Al₄InAsSb₄ in R3m, no. 160 / SCAN+rVV10 / calculated HOMO-LUMO energy gap ΔEHL: 0.099 eV